Calculated properties

Crystal  Theory  Remark  Valence offset (film less substrate) [eV]  Conduction offset (film less substrate) [eV]
fergusonite PrNbO4(110) deposited on scheelite-type CaZnF4(101)  r2SCAN+rVV10 with HSE06 band edges  4f levels left out  2.23  -0.350
orthorhombic ScAlN2(100) [wurtzite (11-20)] deposited on enargite Cu3AsS4(110)  r2SCAN+rVV10 with HSE06 band edges  -  -1.59  1.65